Au3Sn2Bi2 in No. 12, Bi-site As (As_Bi), 25% As doping | r²SCAN | a: 12.80 angstrom | length of lattice vector b: 4.344 angstrom | cell parameter along the c axis: 7.418 angstrom | average of the 5 shortest interatomic distances from the doping site: 2.760 angstrom | lattice volume change on a per-atom basis: -4.258 %
K2VBr6(111) in No. 225, 11.7-Å-thick slab | PBEsol | work function φ: 5.44 eV
BaPtGa3, thin (100)-oriented layer, ca. 11 Å thick, outermost gallium exchanged for indium | r²SCAN | work function φ: 3.56 eV
Ca2Zn3Ga4Sn in No. 115, neutral Sn-on-Ca antisite (Sn_Ca), supercell of 30 atoms | PBEsol | density of electronic states g(E) within roughly 0.4 eV on either side of the Fermi level: 0.265 states/eV per atom
La3Y2(0001) in No. 166, 14.6-Å-thick slab | HSE06 (remark: doubtful: it includes the strain energy of another functional's geometry) | surface energy per unit area: 0.69 J/m^2
Sc2SbS(11-20) in No. 160, 3.7-Å-thick slab | r²SCAN | average nearest-neighbor distance: 2.535 angstrom | slab thickness between the outermost nuclei: 3.203 angstrom | minimum interatomic distance: 2.441 angstrom
PtGaSi in No. 216, Si-site Pb (Pb_Si), 1 out of 8 | LDA | density of electronic states g(E) within roughly 0.4 eV on either side of the Fermi level: 0.306 states/eV per atom
Mg2Ag4SnGeSe8 in No. 5 | r²SCAN | enthalpy of formation: -0.57 eV per atom
Cd5Hg2Se7 in P1, neutral Hg-on-Se antisite (site 5 of 7), 28-atom cell | r²SCAN | average outward movement of the atoms coordinating the defect site: 0.090 angstrom | largest atomic shift in the host crystal: 0.813 angstrom
SrAlVO5 in No. 15, neutral vacant O site (Va_O) (3-fold site), supercell of 32 atoms | PBEsol | cell spin magnetic moment: 2 μ_B | largest atomic spin magnetic moment: 0.664 μ_B
SrPd2P4(100) in No. 139, 13.8-Å-thick slab | r²SCAN | density of electronic states g(E) within roughly 0.2 eV on either side of the Fermi level: 0.089 states/eV per atom
Ba4NiPt7P12 in No. 2 | PBEsol | crystallographic density Dx: 7.412 g/cc | average nearest-neighbor distance: 2.385 angstrom | a: 5.730 angstrom | length of lattice vector b: 8.205 angstrom | cell parameter along the c axis: 11.65 angstrom | average bond length from Pt to its 4 closest atoms: 2.332 angstrom
Li3Ba2TaN4 in No. 15 | GW (G0W0@PBEsol) | calculated minimum vertical band gap: 3.387 eV
La3AuAl3 in No. 12, neutral vacant La site (Va_La) (next to 5 Al, 4 Au and 2 La), supercell of 42 atoms | HSE06 | density of electronic states g(E) within roughly 0.4 eV on either side of the Fermi level: 0.541 states/eV per atom
HgAlSCl(11-20) in No. 156, 3.6-Å-thick slab | HISS+SOC | E_vac − E_VBM: 5.94 eV
ScHfZr6 in No. 38 | v2-sregTM | density of electronic states g(E) within roughly 0.4 eV on either side of the Fermi level: 0.974 states/eV per atom
ZrTeS4, Se substituting for S (next to 2 Te and 1 Zr) in a sheet, 1 in 48 | r2SCAN+D3(BJ)-ATM (remark: doubtful: the cells may differ in a second way, such as a distortion that only some of them made, so their differences needn't come from the stated change) | calculated maximum gap around the Fermi energy: 1.538 eV | calculated energy gap between occupied and unoccupied states: 1.538 eV
Cu10In5B5Se18Br2 in No. 1, close dopant pair | optPBE-vdW | calculated maximum gap around the Fermi energy: 0.359 eV | calculated energy gap between occupied and unoccupied states: 0.359 eV
Ca3Mg3In2 in No. 189, neutral Mg-on-In antisite (Mg_In), supercell of 24 atoms | r²SCAN | density of electronic states g(E) within roughly 0.4 eV on either side of the Fermi level: 0.602 states/eV per atom
Hf2VS4Te2 in No. 12, isolated sheet, N = 2 layers | BEEF-vdW (remark: doubtful) | density of electronic states g(E) within roughly 0.2 eV on either side of the Fermi level: 0.510 states/eV per atom
CV2, thin (110)-oriented layer, ca. 7 Å thick, outermost vanadium exchanged for titanium | r²SCAN | density of electronic states g(E) within roughly 0.2 eV on either side of the Fermi level: 0.870 states/eV per atom
ScSiTe3 in No. 162, isolated sheet, N = 2 layers | N12 | E_vac − E_VBM: 5.04 eV
SrGe2P2 in No. 166, isolated sheet, 1-layer-thick film | rVV10 | energy of cleavage: 0.73 J/m^2
BaPd2Ga in No. 59 | r²SCAN | density of electronic states g(E) within roughly 0.4 eV on either side of the Fermi level: 0.361 states/eV per atom
TaNb2VC2 in No. 156 | r²SCAN | a: 3.080 angstrom | cell parameter along the c axis: 9.685 angstrom | crystallographic density Dx: 9.219 g/cc | average nearest-neighbor distance: 2.144 angstrom | minimum interatomic distance: 2.067 angstrom
KZrTe2 in No. 160 | MS0 (remark: doubtful: it includes the strain energy of another functional's geometry) | enthalpy of formation: -1.03 eV per atom
TiTaW4(100) in No. 65, 8.9-Å-thick slab | PBEsol (remark: doubtful) | density of electronic states g(E) within roughly 0.2 eV on either side of the Fermi level: 0.811 states/eV per atom
InSn5(010) in No. 65, 7.2-Å-thick slab | LDA (remark: doubtful: it includes the strain energy of another functional's geometry) | surface energy per unit area: 0.64 J/m^2
Fe3Al2Si in No. 164 | OFR2 | density of electronic states g(E) within roughly 0.4 eV on either side of the Fermi level: 0.880 states/eV per atom | spin polarisation of the electronic states near the Fermi level: -37.54 % | largest atomic spin magnetic moment: 0.396 μ_B
Mg2Cd3STe4(010) in No. 8, 4.5-Å-thick slab | WC (remark: doubtful: it includes the strain energy of another functional's geometry) | surface energy per unit area: 0.34 J/m^2
SrO4Cl2, neutral vacant O site (Va_O) in a sheet, supercell of 28 atoms | HSE06 (remark: doubtful) | E_vac − E_CBM: 1.47 eV
Ti2TaRu3 in No. 65 | vdW-DF3-opt1 | density of electronic states g(E) within roughly 0.2 eV on either side of the Fermi level: 0.679 states/eV per atom